DFT results

PBEsol predicts that Si: silicon with 2 B added and 4 Si removed, in charge state −1, structure 46979a has an energy from the start of -0.25 eV. PBEsol gives SiO2: α-quartz with 1 C, 1 Na and 1 O added, in charge state +1, structure b5cb3b an energy from the start of 0.49 eV. PBEsol gives HfO2: polar orthorhombic HfO2 with 1 Si, 1 Y and 1 H added, and 2 Hf removed, structure 9c29ad an energy from the start of -0.58 eV. r²SCAN predicts that SiC: 4H-SiC with 3 C and 1 O added, and 2 Si removed, structure a258b6 has an energy from the start of -1.87 eV. PBEsol predicts that ZrO2: monoclinic ZrO2 with 2 N and 3 H added, in charge state +1, structure 80b3bc has an energy from the start of 0.04 eV.